Simulation summary

hexagonal Nb2MgB6 in P6/mmm, no. 191
functional: r²SCAN
formation energy from the elements: -0.60 eV atom⁻¹

orthorhombic Ir5Sr2B4 in Fmmm, no. 69
functional: r²SCAN
formation energy from the elements: -0.65 eV atom⁻¹

Cd2ZnTe2Se in Cmc21
functional: r2SCAN+rVV10
formation energy from the elements: -0.59 eV atom⁻¹

orthorhombic AuRb3Ge4 in Pmmn, no. 59
functional: r²SCAN
formation energy from the elements: -0.32 eV atom⁻¹

orthorhombic MnRb2O4 in Pnma, no. 62
functional: r2SCAN+U
formation energy from the elements: -1.69 eV atom⁻¹

AgFeF5 in C2/c
functional: r2SCANh
formation energy from the elements: -2.15 eV atom⁻¹

tetragonal VAcO4 in I4_1/a, no. 88
functional: r²SCAN
formation energy from the elements: -3.29 eV atom⁻¹

Ni10ZnP3 in P-3m1
functional: r²SCAN
formation energy from the elements: -0.42 eV atom⁻¹

rhombohedral InYSe2 in R-3m, no. 166
functional: r2SCAN+rVV10
formation energy from the elements: -1.50 eV atom⁻¹

rhombohedral RhZnF6 in R-3, no. 148
functional: r²SCAN
formation energy from the elements: -2.05 eV atom⁻¹

Ag3SbTe3 in R-3
functional: r2SCAN+rVV10
formation energy from the elements: -0.06 eV atom⁻¹

tetragonal GaFe9 in P4/mmm, no. 123
functional: r²SCAN
formation energy from the elements: -0.02 eV atom⁻¹

trigonal Bi2Sr5Se2S6 in P-3m1, no. 164
functional: r2SCAN+rVV10
formation energy from the elements: -1.79 eV atom⁻¹

Fe2NiB in I-4
functional: r²SCAN
formation energy from the elements: -0.16 eV atom⁻¹

hexagonal ScBC in P6_3/mmc, no. 194
functional: r²SCAN
formation energy from the elements: -0.66 eV atom⁻¹

orthorhombic SrGeSe2 in Pmc2_1, no. 26
functional: r2SCAN+rVV10
formation energy from the elements: -1.29 eV atom⁻¹

claudetite (As2O3)
functional: r2SCAN+rVV10
formation energy from the elements: -1.30 eV atom⁻¹
measured: formation enthalpy -654.8 kJ/mol (claudetite (monoclinic))

Li7W5O16 in P1
functional: r2SCAN+U
formation energy from the elements: -2.23 eV atom⁻¹

rhombohedral NiBa3O4 in R-3, no. 148
functional: r2SCAN+U
formation energy from the elements: -2.40 eV atom⁻¹

monoclinic NiCu2SiO5 in C2/c, no. 15
functional: r2SCAN+U
formation energy from the elements: -1.50 eV atom⁻¹

trigonal CuCoHf2Ge2 in P3m1, no. 156
functional: r²SCAN
formation energy from the elements: -0.58 eV atom⁻¹

huntite CaMg3C4O12
functional: r2SCAN+rVV10
formation energy from the elements: -2.31 eV atom⁻¹
measured: formation enthalpy -4529.6 kJ/mol, or -2.3473 eV/atom (huntite, 298.15 K)

merwinite (MgCa3Si2O8)
functional: r²SCAN
formation energy from the elements: -3.25 eV atom⁻¹
measured: formation enthalpy -4567.7 kJ/mol (merwinite, 298 K)

orthorhombic AuSc2 in Pnma, no. 62
functional: r²SCAN
formation energy from the elements: -0.71 eV atom⁻¹

monoclinic GeSi2S6 in C2/c, no. 15
functional: r²SCAN
formation energy from the elements: -0.58 eV atom⁻¹

Sc3Ir2In3 in P-62m
functional: r²SCAN
formation energy from the elements: -0.76 eV atom⁻¹

cubic Os6La4O19 in I23, no. 197
functional: PBEsol
formation energy from the elements: -1.96 eV atom⁻¹

Ge5Te6 in C2/m, no spin
functional: r2SCAN+D4
formation energy from the elements: 0.00 eV atom⁻¹

orthorhombic MgB4 in Pnma, no. 62
functional: r²SCAN
formation energy from the elements: -0.17 eV atom⁻¹
measured: formation enthalpy -105.1 kJ/mol (298 K)

orthorhombic V2Ca3O7 in Cmc2_1, no. 36
functional: HSE06
formation energy from the elements: -2.91 eV atom⁻¹

orthorhombic NiTa3B3 in Cmcm, no. 63
functional: r²SCAN
formation energy from the elements: -0.77 eV atom⁻¹

tetragonal NbTe4 in P4/mcc, no. 124
functional: r2SCAN+rVV10
formation energy from the elements: -0.37 eV atom⁻¹